r2SCAN+rVV10 gives yttrium- and titanium-doped Pca2_1 ZrO2 with the two dopants on 12.5% and 6.25% of the cation sites respectively and 3.12% of the O sites vacant for charge compensation (stress-free, Zr26Y4Ti2O62 SQS supercell, one configuration) (remark: not checked against measurements; the polar phase is strongly distorted) an orientationally averaged ε∞ of 4.96.
PBEsol gives Al/F co-substituted tetragonal ZrO2 of space group P42/nmc, with Al on 3.12% of cation sites and F on 1.56% of anion sites (stress-free, Zr31AlO63F SQS supercell, one configuration) (remark: not checked against measurements) an orientationally averaged ε∞ of 5.49.
HSE06 gives P42/nmc tetragonal ZrO2 containing 6.25% scandium and 6.25% niobium on the metal sites (stress-free, Zr28Sc2Nb2O64 SQS supercell, one configuration) (remark: not checked against measurements) an orientationally averaged ε∞ of 4.76.
r²SCAN gives polar Pca2₁ Hf0.5Zr0.5O2 with cation-site fractions of 6.25% Ba and 12.5% Ta (stress-free, Hf13Zr13Ta4Ba2O64 SQS supercell, one configuration) (remark: not checked against measurements) an orientationally averaged ε∞ of 4.96.
LDA predicts that Si-substituted HfO2 with the tetragonal P42/nmc structure and an Si cation fraction of 6.25% (lattice-matched to the polar phase's (001) plane under +1% biaxial strain, own minimum-energy orientation, cation disorder from a single Hf30Si2O64 SQS) (remark: not checked against measurements; the tetragonal cell is distorted, and is tetragonal only on average) has an orientationally averaged ε∞ of 4.99.
HSE06 gives t-ZrO2:Ca (P42/nmc) with 3.12% Ca on the cation sublattice and 1.56% charge-compensating V_O on the O sublattice (stress-free, Zr31CaO63 SQS supercell, one configuration) (remark: not checked against measurements) an orientationally averaged ε∞ of 4.68.
LDA predicts that the polar Pca2₁ phase of Hf0.75Zr0.25O2 with 6.25 cat.% Sc and compensating vacancies on 1.56% of O sites (stress-free, Hf23Zr7Sc2O63 SQS supercell, one configuration) (remark: not checked against measurements) has an orientationally averaged ε∞ of 5.19.
LDA predicts that t-Hf0.5Zr0.5O2:Be (P42/nmc) with 3.12% Be on the cation sublattice and 1.56% charge-compensating V_O on the O sublattice (lattice-matched to the polar phase's (001) plane under 0% biaxial strain, own minimum-energy orientation, cation disorder from a single Zr16Hf15BeO63 SQS) (remark: not checked against measurements; the tetragonal cell is distorted, and is tetragonal only on average) has an orientationally averaged ε∞ of 5.25.